Relaxed structures from a DFT study of these cases:
- dicobalt hexacarbonyl tert-butylacetylene adsorbed on bare Cu(111)
- the reaction CCTBA → Co2(CO)6* + C6H10* (CCTBA = dicobalt hexacarbonyl tert-butylacetylene) on bare Cu(111)
- the reaction CCTBA → C12H9Co2O6* + H* (by C-H scission; CCTBA = dicobalt hexacarbonyl tert-butylacetylene) on bare Cu(111)

They can include metastable forms and reference structures, such as a clean host or a free molecule. Learned potentials proposed many of the starting structures, and made any amorphous part.

A slab (C12Co2Cu108H10O6), relaxed in r2SCAN+rVV10 with the first 54 atoms held:
138
Lattice="13.0813 0 0 -6.5407 11.3288 0 0 0 30" pbc="T T F"
Cu 2.907 0 6
Cu 7.267 0 6
Cu 11.628 0 6
Cu 0.727 1.259 6
Cu 5.087 1.259 6
Cu 9.448 1.259 6
Cu -1.454 2.518 6
Cu 2.907 2.518 6
Cu 7.267 2.518 6
Cu 0.727 3.776 6
Cu 5.087 3.776 6
Cu 9.448 3.776 6
Cu -1.454 5.035 6
Cu 2.907 5.035 6
Cu 7.267 5.035 6
Cu -3.634 6.294 6
Cu 0.727 6.294 6
Cu 5.087 6.294 6
Cu -1.454 7.552 6
Cu 2.907 7.552 6
Cu 7.267 7.552 6
Cu -3.634 8.811 6
Cu 0.727 8.811 6
Cu 5.087 8.811 6
Cu -5.814 10.07 6
Cu -1.454 10.07 6
Cu 2.907 10.07 6
Cu 1.454 0 8.056
Cu 5.814 0 8.056
Cu 10.174 0 8.056
Cu -0.727 1.259 8.056
Cu 3.634 1.259 8.056
Cu 7.994 1.259 8.056
Cu 1.454 2.518 8.056
Cu 5.814 2.518 8.056
Cu 10.174 2.518 8.056
Cu -0.727 3.776 8.056
Cu 3.634 3.776 8.056
Cu 7.994 3.776 8.056
Cu -2.907 5.035 8.056
Cu 1.454 5.035 8.056
Cu 5.814 5.035 8.056
Cu -0.727 6.294 8.056
Cu 3.634 6.294 8.056
Cu 7.994 6.294 8.056
Cu -2.907 7.552 8.056
Cu 1.454 7.552 8.056
Cu 5.814 7.552 8.056
Cu -5.087 8.811 8.056
Cu -0.727 8.811 8.056
Cu 3.634 8.811 8.056
Cu -2.907 10.07 8.056
Cu 1.454 10.07 8.056
Cu 5.814 10.07 8.056
Cu 4.359 -0.001 10.088
Cu 8.708 0.004 10.09
Cu 2.181 1.253 10.092
Cu 6.541 1.275 10.107
Cu 10.894 1.26 10.088
Cu 0.002 2.513 10.089
Cu 4.358 2.512 10.086
Cu 8.719 2.531 10.113
Cu 2.184 3.767 10.085
Cu 6.544 3.784 10.092
Cu 10.883 3.768 10.099
Cu 0.001 5.031 10.077
Cu 4.372 5.046 10.103
Cu 8.713 5.036 10.133
Cu -2.201 6.288 10.101
Cu 2.184 6.292 10.086
Cu 6.554 6.306 10.111
Cu 4.373 7.548 10.098
Cu 0.002 7.565 10.122
Cu -2.195 8.806 10.111
Cu 2.171 8.815 10.1
Cu 6.558 8.792 10.121
Cu -4.349 10.055 10.11
Cu 0.005 10.058 10.114
Cu 4.362 10.072 10.076
Cu -6.533 11.315 10.095
Cu 8.705 7.539 10.169
Cu 2.913 0.004 12.134
Cu 7.264 0.035 12.126
Cu 11.636 0.016 12.112
Cu 0.738 1.253 12.13
Cu 5.084 1.261 12.133
Cu 9.458 1.25 12.121
Cu -1.428 2.491 12.109
Cu 2.901 2.503 12.134
Cu 5.043 3.735 12.097
Cu 0.742 3.757 12.121
Cu -1.413 5.009 12.074
Cu 2.897 5.015 12.112
Cu 7.205 5.011 12.138
Cu 0.739 6.259 12.106
Cu -1.457 7.546 12.109
Cu 2.914 7.531 12.089
Cu 5.057 8.853 12.092
Cu -5.805 10.095 12.134
Cu -1.471 10.094 12.109
Cu 2.915 10.1 12.1
Cu 7.276 2.521 12.17
Cu 9.476 3.754 12.213
Cu 5.087 6.286 12.171
Cu 9.449 6.256 12.217
Cu -3.654 8.813 12.219
Cu 0.735 8.82 12.213
Cu 7.198 7.609 12.317
C 6.531 5.644 13.935
C 0.999 8.937 14.024
Co 8.379 4.795 14.248
H 3.849 7.082 14.164
H 4.861 9.367 14.193
C 6.67 7.014 14.255
C -2.648 7.371 14.291
Co 8.675 7.374 14.321
C 9.989 4.068 14.385
H 5.674 5.11 14.359
O -1.538 7.342 14.643
O 10.956 3.632 14.854
H 6.446 9.677 14.911
O 1.184 9.015 15.146
C 5.503 9.155 15.066
C 7.556 3.553 15.17
C 4.267 7.023 15.183
C 5.668 7.649 15.254
C -4.418 8.842 15.279
H 4.25 5.975 15.487
C 8.809 5.996 15.652
O 7.016 2.776 15.813
H 3.591 7.572 15.841
H 5.002 9.601 15.93
O -4.268 9.78 15.922
C 6.171 7.371 16.688
O 9.118 5.939 16.774
H 6.32 6.302 16.847
H 7.104 7.882 16.914
H 5.415 7.717 17.396

A slab (C12Co2Cu108H10O6), relaxed in r2SCAN+rVV10 with the first 54 atoms held:
138
Lattice="13.0813 0 0 -6.5407 11.3288 0 0 0 30" pbc="T T F"
Cu 2.907 0 6
Cu 7.267 0 6
Cu 11.628 0 6
Cu 0.727 1.259 6
Cu 5.087 1.259 6
Cu 9.448 1.259 6
Cu -1.454 2.518 6
Cu 2.907 2.518 6
Cu 7.267 2.518 6
Cu 0.727 3.776 6
Cu 5.087 3.776 6
Cu 9.448 3.776 6
Cu -1.454 5.035 6
Cu 2.907 5.035 6
Cu 7.267 5.035 6
Cu -3.634 6.294 6
Cu 0.727 6.294 6
Cu 5.087 6.294 6
Cu -1.454 7.553 6
Cu 2.907 7.553 6
Cu 7.267 7.553 6
Cu -3.634 8.811 6
Cu 0.727 8.811 6
Cu 5.087 8.811 6
Cu -5.814 10.07 6
Cu -1.453 10.07 6
Cu 2.907 10.07 6
Cu 1.454 0 8.056
Cu 5.814 0 8.056
Cu 10.174 0 8.056
Cu -0.727 1.259 8.056
Cu 3.634 1.259 8.056
Cu 7.994 1.259 8.056
Cu 1.454 2.518 8.056
Cu 5.814 2.518 8.056
Cu 10.174 2.518 8.056
Cu -0.727 3.776 8.056
Cu 3.634 3.776 8.056
Cu 7.994 3.776 8.056
Cu -2.907 5.035 8.056
Cu 1.454 5.035 8.056
Cu 5.814 5.035 8.056
Cu -0.727 6.294 8.056
Cu 3.634 6.294 8.056
Cu 7.994 6.294 8.056
Cu -2.907 7.553 8.056
Cu 1.454 7.553 8.056
Cu 5.814 7.553 8.056
Cu -5.087 8.811 8.056
Cu -0.727 8.811 8.056
Cu 3.634 8.811 8.056
Cu -2.907 10.07 8.056
Cu 1.454 10.07 8.056
Cu 5.814 10.07 8.056
Cu 0.038 0.018 10.116
Cu 4.368 0 10.089
Cu 8.73 0.007 10.116
Cu 6.526 1.242 10.15
Cu 2.202 1.265 10.124
Cu 10.904 1.265 10.105
Cu 0.031 2.498 10.125
Cu 4.377 2.524 10.1
Cu 8.706 2.513 10.109
Cu 2.18 3.805 10.065
Cu 6.543 3.767 10.112
Cu 10.906 3.761 10.089
Cu 0.002 5.028 10.085
Cu 4.365 5.035 10.107
Cu 8.709 5.013 10.111
Cu -2.201 6.267 10.095
Cu 2.177 6.337 10.102
Cu 6.531 6.296 10.085
Cu 8.715 7.52 10.098
Cu -0.008 7.564 10.11
Cu 4.336 7.575 10.105
Cu -2.187 8.803 10.092
Cu 2.168 8.842 10.101
Cu 6.539 8.817 10.085
Cu -4.358 10.046 10.068
Cu -0.003 10.059 10.1
Cu 4.354 10.088 10.114
Cu 11.711 0.052 12.122
Cu 9.479 1.304 12.144
Cu -1.387 2.512 12.127
Cu 2.924 2.675 12.08
Cu 0.741 3.804 12.133
Cu 9.52 3.761 12.139
Cu -1.432 5.024 12.12
Cu 2.904 5.12 12.094
Cu 7.217 5.09 12.139
Cu 0.7 6.275 12.118
Cu 5.059 6.341 12.1
Cu -1.522 7.495 12.121
Cu 7.251 7.567 12.12
Cu -3.656 8.734 12.118
Cu 5.119 8.842 12.12
Cu -1.488 10.026 12.105
Cu 7.274 10.05 12.131
Cu -3.64 11.19 12.083
Cu 4.997 1.238 12.211
Cu 7.228 2.456 12.176
Cu 5.111 3.802 12.158
Cu 9.416 6.241 12.178
Cu 2.868 7.653 12.205
Cu 0.598 8.724 12.228
Cu 3.035 10.164 12.244
Cu 0.73 11.27 12.153
Cu 0.853 1.271 12.306
C 1.449 10.044 13.563
C 2.141 8.864 13.696
Co 2.983 1.275 13.964
Co 8.018 3.819 14.001
H 1.103 10.593 14.443
H 2.601 6.183 14.548
H 4.161 7.043 14.538
C 1.371 1.082 14.646
C 7.301 2.366 14.656
C 3.606 2.74 14.699
C 9.616 3.92 14.714
C 7.124 5.149 14.711
C -2.601 11.312 14.656
C 3.196 6.955 15.05
C 2.457 8.29 15.088
O -1.985 10.513 15.213
O 0.432 0.948 15.304
O 6.876 1.482 15.267
O 4.018 3.639 15.289
O 10.596 3.985 15.314
O 6.58 5.966 15.313
H 0.484 7.39 15.277
H 4.266 9.49 15.27
C 1.125 8.088 15.826
C 3.336 9.315 15.82
H 0.581 9.025 15.947
H 2.823 10.271 15.937
H 3.401 6.602 16.063
H 1.314 7.667 16.816
H 3.595 8.938 16.811

A slab (C12Co2Cu108H10O6), relaxed in r2SCAN+rVV10 with the first 54 atoms held:
138
Lattice="13.0813 0 0 -6.5407 11.3288 0 0 0 30" pbc="T T F"
Cu 2.907 0 6
Cu 7.267 0 6
Cu 11.628 0 6
Cu 0.727 1.259 6
Cu 5.087 1.259 6
Cu 9.448 1.259 6
Cu -1.454 2.518 6
Cu 2.907 2.518 6
Cu 7.267 2.518 6
Cu 0.727 3.776 6
Cu 5.087 3.776 6
Cu 9.448 3.776 6
Cu -1.454 5.035 6
Cu 2.907 5.035 6
Cu 7.267 5.035 6
Cu -3.634 6.294 6
Cu 0.727 6.294 6
Cu 5.087 6.294 6
Cu -1.454 7.552 6
Cu 2.907 7.552 6
Cu 7.267 7.552 6
Cu -3.634 8.811 6
Cu 0.727 8.811 6
Cu 5.087 8.811 6
Cu -5.814 10.07 6
Cu -1.454 10.07 6
Cu 2.907 10.07 6
Cu 1.454 0 8.056
Cu 5.814 0 8.056
Cu 10.174 0 8.056
Cu -0.727 1.259 8.056
Cu 3.634 1.259 8.056
Cu 7.994 1.259 8.056
Cu 1.454 2.518 8.056
Cu 5.814 2.518 8.056
Cu 10.174 2.518 8.056
Cu -0.727 3.776 8.056
Cu 3.634 3.776 8.056
Cu 7.994 3.776 8.056
Cu -2.907 5.035 8.056
Cu 1.454 5.035 8.056
Cu 5.814 5.035 8.056
Cu -0.727 6.294 8.056
Cu 3.634 6.294 8.056
Cu 7.994 6.294 8.056
Cu -2.907 7.552 8.056
Cu 1.454 7.552 8.056
Cu 5.814 7.552 8.056
Cu -5.087 8.811 8.056
Cu -0.727 8.811 8.056
Cu 3.634 8.811 8.056
Cu -2.907 10.07 8.056
Cu 1.454 10.07 8.056
Cu 5.814 10.07 8.056
Cu 0.039 0.018 10.116
Cu 4.368 0.001 10.09
Cu 8.731 0.006 10.115
Cu 6.527 1.241 10.148
Cu 2.201 1.266 10.122
Cu 10.904 1.265 10.105
Cu 0.03 2.498 10.125
Cu 4.378 2.523 10.101
Cu 8.707 2.513 10.109
Cu 2.18 3.805 10.065
Cu 6.543 3.767 10.112
Cu 10.902 3.762 10.094
Cu 0.001 5.028 10.085
Cu 4.365 5.034 10.109
Cu 8.71 5.014 10.111
Cu -2.2 6.267 10.095
Cu 2.178 6.335 10.103
Cu 6.532 6.297 10.084
Cu 8.715 7.521 10.098
Cu -0.007 7.564 10.11
Cu 4.336 7.574 10.107
Cu -2.187 8.804 10.093
Cu 2.169 8.841 10.101
Cu 6.54 8.817 10.085
Cu -4.357 10.048 10.07
Cu -0.003 10.058 10.101
Cu 4.355 10.088 10.114
Cu 11.712 0.053 12.122
Cu 9.479 1.302 12.142
Cu -1.389 2.513 12.128
Cu 2.924 2.67 12.078
Cu 0.741 3.803 12.133
Cu -1.434 5.024 12.121
Cu 2.906 5.115 12.096
Cu 7.219 5.09 12.133
Cu 0.7 6.274 12.118
Cu 5.06 6.339 12.102
Cu -1.522 7.496 12.121
Cu 7.251 7.567 12.121
Cu -3.657 8.739 12.118
Cu 5.121 8.84 12.121
Cu -1.488 10.028 12.106
Cu 7.275 10.05 12.131
Cu -3.641 11.198 12.083
Cu 5.003 1.239 12.212
Cu 7.23 2.455 12.171
Cu 5.113 3.799 12.166
Cu 9.511 3.762 12.15
Cu 9.416 6.245 12.174
Cu 2.869 7.651 12.206
Cu 0.598 8.723 12.23
Cu 3.036 10.162 12.243
Cu 0.734 11.27 12.152
Cu 0.853 1.272 12.305
C 1.454 10.043 13.562
C 2.141 8.861 13.696
Co 3.009 1.277 13.969
Co 7.987 3.819 14.006
H 1.111 10.594 14.442
H 4.113 6.982 14.525
C 1.399 1.058 14.647
H 2.525 6.174 14.571
C 7.297 2.362 14.68
C 3.608 2.741 14.729
C 9.598 3.931 14.688
C 7.095 5.142 14.733
C -2.565 11.317 14.652
C 3.154 6.931 15.054
C 2.46 8.29 15.089
H 4.314 9.426 15.228
O -1.946 10.516 15.203
O 0.46 0.904 15.301
O 6.89 1.472 15.295
O 4.003 3.639 15.33
O 10.581 4.002 15.284
O 6.553 5.958 15.337
H 0.461 7.461 15.324
C 3.385 9.295 15.792
C 1.136 8.14 15.854
H 2.909 10.272 15.897
H 0.627 9.096 15.979
H 3.365 6.584 16.068
H 1.33 7.721 16.843
H 3.642 8.926 16.787

A slab (C12Co2Cu108H10O6), relaxed in r2SCAN+rVV10 with the first 54 atoms held:
138
Lattice="13.0813 0 0 -6.5407 11.3288 0 0 0 30" pbc="T T F"
Cu 2.907 0 6
Cu 7.267 0 6
Cu 11.628 0 6
Cu 0.727 1.259 6
Cu 5.087 1.259 6
Cu 9.448 1.259 6
Cu -1.454 2.518 6
Cu 2.907 2.518 6
Cu 7.267 2.518 6
Cu 0.727 3.776 6
Cu 5.087 3.776 6
Cu 9.448 3.776 6
Cu -1.454 5.035 6
Cu 2.907 5.035 6
Cu 7.267 5.035 6
Cu -3.634 6.294 6
Cu 0.727 6.294 6
Cu 5.087 6.294 6
Cu -1.454 7.552 6
Cu 2.907 7.552 6
Cu 7.267 7.552 6
Cu -3.634 8.811 6
Cu 0.727 8.811 6
Cu 5.087 8.811 6
Cu -5.814 10.07 6
Cu -1.454 10.07 6
Cu 2.907 10.07 6
Cu 1.454 0 8.056
Cu 5.814 0 8.056
Cu 10.174 0 8.056
Cu -0.727 1.259 8.056
Cu 3.634 1.259 8.056
Cu 7.994 1.259 8.056
Cu 1.454 2.518 8.056
Cu 5.814 2.518 8.056
Cu 10.174 2.518 8.056
Cu -0.727 3.776 8.056
Cu 3.634 3.776 8.056
Cu 7.994 3.776 8.056
Cu -2.907 5.035 8.056
Cu 1.454 5.035 8.056
Cu 5.814 5.035 8.056
Cu -0.727 6.294 8.056
Cu 3.634 6.294 8.056
Cu 7.994 6.294 8.056
Cu -2.907 7.552 8.056
Cu 1.454 7.552 8.056
Cu 5.814 7.552 8.056
Cu -5.087 8.811 8.056
Cu -0.727 8.811 8.056
Cu 3.634 8.811 8.056
Cu -2.907 10.07 8.056
Cu 1.454 10.07 8.056
Cu 5.814 10.07 8.056
Cu 8.717 0.003 10.08
Cu 13.071 0.007 10.082
Cu 2.173 1.259 10.084
Cu 6.537 1.253 10.092
Cu 10.908 1.297 10.124
Cu -0.022 2.529 10.116
Cu 4.37 2.518 10.095
Cu 8.715 2.53 10.111
Cu 2.181 3.772 10.075
Cu 6.549 3.773 10.063
Cu -0.004 5.047 10.134
Cu 4.381 5.03 10.087
Cu -2.185 6.28 10.128
Cu 2.184 6.299 10.092
Cu 6.554 6.283 10.09
Cu -4.341 7.518 10.121
Cu -0.01 7.541 10.126
Cu 4.361 7.559 10.09
Cu -2.181 8.795 10.095
Cu 2.159 8.802 10.126
Cu 6.551 8.811 10.083
Cu -0.002 10.04 10.107
Cu -4.368 10.066 10.081
Cu 4.356 10.079 10.085
Cu -2.184 11.32 10.085
Cu -2.179 3.805 10.164
Cu 8.725 5.031 10.156
Cu 2.886 0 12.123
Cu 11.624 0.019 12.127
Cu 0.725 1.242 12.108
Cu 5.057 1.218 12.12
Cu 9.436 1.217 12.101
Cu 2.917 2.49 12.11
Cu 7.187 2.488 12.134
Cu 0.795 3.764 12.103
Cu 2.955 4.992 12.077
Cu 5.088 6.309 12.103
Cu 7.248 7.543 12.104
Cu 2.983 7.578 12.124
Cu 5.107 8.843 12.107
Cu -3.685 8.854 12.089
Cu -1.481 10.082 12.123
Cu 2.905 10.085 12.111
Cu 7.246 10.085 12.108
Cu 0.716 11.312 12.102
Cu 9.38 3.712 12.197
Cu 5.07 3.756 12.159
Cu 7.203 5.027 12.175
Cu 0.84 6.295 12.173
Cu -1.545 7.597 12.157
Cu 0.684 8.806 12.23
Cu -1.45 2.568 12.27
Cu -1.349 5.11 12.271
Cu 9.395 6.239 12.291
H 6.466 3.763 13.097
C -2.039 6.342 13.783
C 1.473 7.27 13.987
C 9.191 3.046 14.185
C -0.813 3.437 14.204
Co -0.278 7.241 14.224
H 7.677 7.936 14.229
Co 10.616 4.128 14.294
C -3.212 6.111 14.348
O 2.589 7.371 14.379
H -3.854 8.712 14.649
O 8.443 2.285 14.66
O 0.218 3.137 14.666
C -0.747 8.843 14.783
H 7.234 5.547 14.862
C -4.645 8.048 15.016
O -1.003 9.832 15.309
C 8.988 6.683 15.445
C -0.123 6.343 15.72
C 7.814 5.76 15.765
H 7.949 8.535 15.864
C 10.672 3.9 16.018
H 8.145 4.813 16.19
H 7.152 6.244 16.487
H -2.481 7.677 16.529
O 0.024 5.81 16.721
C -3.251 6.928 16.711
O 10.713 3.59 17.119
H -2.775 6.025 17.082
H -3.91 7.302 17.497

A slab (C12Co2Cu108H10O6), relaxed in r2SCAN+rVV10 with the first 54 atoms held:
138
Lattice="13.0813 0 0 -6.5407 11.3288 0 0 0 30" pbc="T T F"
Cu 2.907 0 6
Cu 7.267 0 6
Cu 11.628 0 6
Cu 0.727 1.259 6
Cu 5.087 1.259 6
Cu 9.448 1.259 6
Cu -1.454 2.518 6
Cu 2.907 2.518 6
Cu 7.267 2.518 6
Cu 0.727 3.776 6
Cu 5.087 3.776 6
Cu 9.448 3.776 6
Cu -1.454 5.035 6
Cu 2.907 5.035 6
Cu 7.267 5.035 6
Cu -3.634 6.294 6
Cu 0.727 6.294 6
Cu 5.087 6.294 6
Cu -1.454 7.552 6
Cu 2.907 7.552 6
Cu 7.267 7.552 6
Cu -3.634 8.811 6
Cu 0.727 8.811 6
Cu 5.087 8.811 6
Cu -5.814 10.07 6
Cu -1.454 10.07 6
Cu 2.907 10.07 6
Cu 1.454 0 8.056
Cu 5.814 0 8.056
Cu 10.174 0 8.056
Cu -0.727 1.259 8.056
Cu 3.634 1.259 8.056
Cu 7.994 1.259 8.056
Cu 1.454 2.518 8.056
Cu 5.814 2.518 8.056
Cu 10.174 2.518 8.056
Cu -0.727 3.776 8.056
Cu 3.634 3.776 8.056
Cu 7.994 3.776 8.056
Cu -2.907 5.035 8.056
Cu 1.454 5.035 8.056
Cu 5.814 5.035 8.056
Cu -0.727 6.294 8.056
Cu 3.634 6.294 8.056
Cu 7.994 6.294 8.056
Cu -2.907 7.552 8.056
Cu 1.454 7.552 8.056
Cu 5.814 7.552 8.056
Cu -5.087 8.811 8.056
Cu -0.727 8.811 8.056
Cu 3.634 8.811 8.056
Cu -2.907 10.07 8.056
Cu 1.454 10.07 8.056
Cu 5.814 10.07 8.056
Cu 8.73 0.016 10.101
Cu 2.182 1.27 10.118
Cu 6.548 1.268 10.1
Cu 10.896 1.261 10.135
Cu -0.004 2.519 10.098
Cu 4.351 2.514 10.116
Cu 8.723 2.52 10.139
Cu 2.197 3.762 10.112
Cu 6.554 3.76 10.11
Cu 10.897 3.768 10.124
Cu 0.003 5.036 10.082
Cu 4.36 5.037 10.089
Cu 8.732 5.009 10.121
Cu -2.185 6.293 10.085
Cu 2.179 6.294 10.09
Cu 6.545 6.279 10.102
Cu 8.711 7.549 10.088
Cu -0.002 7.552 10.091
Cu 4.357 7.553 10.092
Cu -2.191 8.805 10.088
Cu 2.179 8.813 10.09
Cu 6.533 8.807 10.093
Cu -4.369 10.068 10.084
Cu -0.008 10.063 10.08
Cu 4.367 10.084 10.115
Cu -2.185 11.324 10.093
Cu 6.517 11.326 10.111
Cu 0.726 1.238 12.11
Cu 5.068 1.222 12.101
Cu 0.734 3.813 12.099
Cu 5.078 3.812 12.1
Cu 7.265 5.04 12.146
Cu -1.424 5.078 12.095
Cu 2.91 5.074 12.122
Cu -3.631 6.325 12.101
Cu 0.734 6.312 12.127
Cu 5.092 6.301 12.132
Cu 7.267 7.546 12.131
Cu -1.448 7.566 12.125
Cu 2.909 7.558 12.131
Cu -3.639 8.804 12.128
Cu 0.723 8.801 12.132
Cu 5.088 8.791 12.119
Cu -1.464 10.046 12.119
Cu 2.89 10.043 12.115
Cu 7.269 10.05 12.112
Cu -3.644 11.292 12.12
Cu 0.709 11.275 12.081
Cu 9.41 1.243 12.191
Cu -1.402 2.539 12.165
Cu 2.899 2.518 12.232
Cu 7.228 2.506 12.216
Cu 9.474 3.793 12.246
Cu 5.068 11.321 12.253
C 6.949 1.917 14.125
C 3.042 2.582 14.06
Co 10.826 1.487 14.239
C 9.774 4.178 14.226
Co 8.54 2.814 14.41
C 5.012 11.214 14.352
O 6.033 1.395 14.64
C -0.879 2.484 14.693
O -2.674 5.023 14.726
H 8.581 0.008 14.994
C 9.156 0.923 14.96
O 5.404 10.301 14.96
O 3.144 2.626 15.192
O -0.002 3.063 15.166
C 7.669 3.838 15.527
C 9.694 1.813 15.787
O 7.079 4.526 16.223
H -1.789 3.681 17.079
H 11.923 1.213 17.222
C 9.894 2.022 17.26
H 9.619 4.184 17.33
H 4.129 11.317 17.461
C 10.365 3.436 17.597
C 10.966 1.01 17.704
H 7.781 2.391 17.695
H 8.254 0.689 17.783
C 8.58 1.709 17.989
H 10.546 3.512 18.671
H 11.101 1.085 18.785
H 8.727 1.813 19.066

A slab (C12Co2Cu108H10O6), relaxed in r2SCAN+rVV10 with the first 54 atoms held:
138
Lattice="13.0813 0 0 -6.5407 11.3288 0 0 0 30" pbc="T T F"
Cu 2.907 0 6
Cu 7.267 0 6
Cu 11.628 0 6
Cu 0.727 1.259 6
Cu 5.087 1.259 6
Cu 9.448 1.259 6
Cu -1.454 2.518 6
Cu 2.907 2.518 6
Cu 7.267 2.518 6
Cu 0.727 3.776 6
Cu 5.087 3.776 6
Cu 9.448 3.776 6
Cu -1.454 5.035 6
Cu 2.907 5.035 6
Cu 7.267 5.035 6
Cu -3.634 6.294 6
Cu 0.727 6.294 6
Cu 5.087 6.294 6
Cu -1.454 7.553 6
Cu 2.907 7.553 6
Cu 7.267 7.553 6
Cu -3.634 8.811 6
Cu 0.727 8.811 6
Cu 5.087 8.811 6
Cu -5.814 10.07 6
Cu -1.453 10.07 6
Cu 2.907 10.07 6
Cu 1.454 0 8.056
Cu 5.814 0 8.056
Cu 10.174 0 8.056
Cu -0.727 1.259 8.056
Cu 3.634 1.259 8.056
Cu 7.994 1.259 8.056
Cu 1.454 2.518 8.056
Cu 5.814 2.518 8.056
Cu 10.174 2.518 8.056
Cu -0.727 3.776 8.056
Cu 3.634 3.776 8.056
Cu 7.994 3.776 8.056
Cu -2.907 5.035 8.056
Cu 1.454 5.035 8.056
Cu 5.814 5.035 8.056
Cu -0.727 6.294 8.056
Cu 3.634 6.294 8.056
Cu 7.994 6.294 8.056
Cu -2.907 7.553 8.056
Cu 1.454 7.553 8.056
Cu 5.814 7.553 8.056
Cu -5.087 8.811 8.056
Cu -0.727 8.811 8.056
Cu 3.634 8.811 8.056
Cu -2.907 10.07 8.056
Cu 1.454 10.07 8.056
Cu 5.814 10.07 8.056
Cu 13.075 0.005 10.084
Cu 6.534 1.249 10.083
Cu 2.172 1.265 10.082
Cu 10.905 1.274 10.108
Cu -0.004 2.545 10.122
Cu 4.355 2.519 10.086
Cu 8.723 2.522 10.107
Cu -2.186 3.786 10.128
Cu 2.142 3.783 10.131
Cu 6.545 3.772 10.088
Cu 4.361 5.032 10.083
Cu 8.739 5.031 10.121
Cu 2.179 6.294 10.102
Cu 6.553 6.292 10.084
Cu -4.345 7.527 10.116
Cu -0.01 7.535 10.113
Cu 4.369 7.55 10.089
Cu -2.167 8.78 10.121
Cu 2.178 8.8 10.091
Cu 6.547 8.815 10.084
Cu -4.361 10.065 10.081
Cu -0.009 10.058 10.083
Cu 4.358 10.068 10.087
Cu -2.189 11.325 10.083
Cu 2.173 11.322 10.08
Cu -0.009 5.05 10.154
Cu -2.172 6.28 10.159
Cu 0.732 1.23 12.094
Cu 5.067 1.249 12.121
Cu 9.434 1.213 12.106
Cu 2.905 2.512 12.105
Cu 7.215 2.483 12.105
Cu 5.08 3.763 12.127
Cu 2.943 5.01 12.114
Cu 7.217 5.028 12.099
Cu 5.092 6.289 12.117
Cu 2.972 7.579 12.116
Cu 7.239 7.566 12.108
Cu -3.647 8.835 12.098
Cu 5.1 8.827 12.119
Cu 0.736 8.862 12.094
Cu -5.815 10.072 12.119
Cu -1.458 10.083 12.109
Cu 2.918 10.081 12.114
Cu -3.635 11.324 12.106
Cu 0.715 11.325 12.118
Cu 5.089 11.321 12.126
Cu 11.622 2.483 12.16
Cu 9.362 3.71 12.203
Cu -1.471 5.013 12.228
Cu 0.828 6.35 12.184
Cu 9.41 6.303 12.237
Cu 0.72 3.814 12.289
Cu -1.444 7.541 12.265
C -1.054 3.804 13.863
C 1.269 7.008 14.035
H 2.174 2.268 14.168
H -1.319 2.764 14.169
C 9.059 3.502 14.272
Co 10.18 4.917 14.251
C 9.054 6.317 14.319
C 0.107 4.343 14.385
Co -0.382 6.297 14.362
C -1.423 7.819 14.356
H 0.569 1.63 14.608
O 2.185 7.515 14.571
H 2.85 4.603 14.78
O 8.366 2.775 14.861
O 8.343 7.054 14.87
O -1.974 8.686 14.895
C 1.417 2.225 14.964
C 1.01 3.636 15.411
C 2.286 4.421 15.703
H 1.871 1.686 15.799
C -2.707 4.923 15.978
C -0.243 6.531 16.083
H 2.085 5.382 16.175
H 2.928 3.847 16.375
H -0.672 2.815 16.541
C 0.202 3.446 16.712
H -0.132 4.384 17.145
O -2.721 4.931 17.123
O -0.112 6.856 17.171
H 0.838 2.952 17.449
